Simulation summary

According to rev-vdW-DF2//r²SCAN+rVV10, the reaction MoCl5 → MoCl5* (between the inhibitors) at a full inhibitor layer of 1-octanethiol (bound by OctSH → C8H17S* + ½ H2; 6.1 per nm²), less one molecule per cell, on bare W(110) (1.48 nm² cell) (remark: not checked against measurements; the inhibitors move aside, over an unknown barrier; the top may be a constrained point on the way into the layer) has a transition-state energy relative to the separated reactants of -0.19 eV.
According to HSE06-D3(BJ)//r²SCAN+rVV10, the reaction [C5H7O2]* + Hf(MeCp)2Me2 → Me* + [C5H7O2]Hf(MeCp)2Me* (Hf(MeCp)2Me2 = dimethylbis(methylcyclopentadienyl)hafnium) at a full inhibitor layer of acetylacetone (enol) (bound by Hacac + OH* → C5H7O2* + H2O; 3.3 per nm²), less one molecule per cell, on amorphous HfO2 with 6.7 OH per nm² (1.19 nm² cell) (remark: not checked against measurements; one patch of a glass that a learned potential made) has a ΔEr for forming the adsorbed products from the non-interacting reactants of 0.40 eV.
According to transition-state theory on rev-vdW-DF2//r²SCAN+rVV10, (benzene)(1,3-cyclohexadiene)ruthenium adsorbed on TiN(111) with a full monolayer of O at the next-layer N lattice sites and 1/3 ML H bonded to O (0.93 nm² supercell) (remark: not checked against measurements) has a kB T² d ln k_des/dT for molecular desorption at 250 °C of 0.70 eV, a log10 of the molecular desorption rate constant in s⁻¹ at 150 °C of 9.2, a log10 of the molecular desorption rate constant in s⁻¹ at 250 °C of 10.8, a log10 of the molecular desorption rate constant in s⁻¹ at 350 °C of 11.8 and a log10 of the molecular desorption rate constant in s⁻¹ at 450 °C of 12.6.
According to transition-state theory on ωB97M-V//r²SCAN+rVV10, the reaction [C9H17N2]* + Ru(tmm)(CO)3 → [C9H17N2]Ru(tmm)(CO)2* + CO (Ru(tmm)(CO)3 = tricarbonyl(trimethylenemethane)ruthenium) at a full inhibitor layer of 1,3-diisopropylimidazol-2-ylidene (bound by IiPr + H* → C9H17N2*; 0.7 per nm²) on methylated a-SiO₂ representing SiOCH, with surface densities of 2.8 nm⁻² for Si-CH₃ and 1.4 nm⁻² for OH (supercell area 1.45 nm², p_gas = 10 Pa) (remark: not checked against measurements; a higher saddle may lie on the way; a product has no bond to the surface, and might desorb; an upper limit; assumes that the by-product leaves freely; from a constrained structure, not a true saddle; one patch of a glass that a learned potential made; the final products' energy is unknown; the slab may have a lower form; with estimated vibrations) has a log10 of net reaction events per site per second at 150 °C, disregarding competing reactions of -23.8, a log10 of net reaction events per site per second at 250 °C, disregarding competing reactions of -19.4 and a log10 of net reaction events per site per second at 350 °C, disregarding competing reactions of -16.3.
At the transition-state theory on optB88-vdW//r²SCAN+rVV10 level, the reaction HfCl4 → HfCl3* + Cl* at a full inhibitor layer of ethanol (bound by EtOH → C2H5O* + ½ H2; 4.7 per nm²) on Cu (111), bare (supercell area 1.48 nm², p_gas = 10 Pa) (remark: not checked against measurements; an inhibitor lifts off the surface, over an unknown barrier; from a constrained structure, not a true saddle; includes a rearrangement of the surface; the inhibitors move aside, over an unknown barrier; the top may be a constrained point on the way into the layer; with estimated vibrations) shows a log10 of net reaction events per site per second at 150 °C, disregarding competing reactions of -0.3, a log10 of net reaction events per site per second at 250 °C, disregarding competing reactions of -0.2 and a log10 of net reaction events per site per second at 350 °C, disregarding competing reactions of -0.1.
According to rev-vdW-DF2//r²SCAN+rVV10, the reaction C4H11OSi* + H2 → SiMe3(OMe) + H* at a full inhibitor layer of methoxytrimethylsilane (bound by SiMe3(OMe) → SiC4H11O* + ½ H2; 2.5 per nm²) on Ru (0001), bare (1.57 nm² supercell) (remark: r2SCAN+rVV10 missed its lab check on layers' densities and losses; some of the layer's molecules broke further as it was packed) has a ΔEr for forming the adsorbed products from the non-interacting reactants of -0.60 eV, a reaction energy between isolated reactants and isolated products of 0.05 eV and an energy cost of desorbing the volatile by-product of 0.64 eV.